{"formula": "ErAsO₄", "sg": "I4₁/amd, #141", "xc": "r2SCAN", "bulk modulus K [GPa]": 148}
{"formula": "Heusler MgNi₂Sb(110) slab", "case": "no spin", "xc": "r²SCAN+rVV10", "γ_surf [J m⁻²]": 1.07}
{"formula": "Sc₂PdAl₈", "sg": "P4/mmm, #123", "xc": "r2SCAN", "formation energy [eV per atom]": -0.53}
{"formula": "Ba₂Fe₂Ge₂N", "sg": "C2/m, #12", "xc": "r2SCAN", "bulk modulus K [GPa]": 49}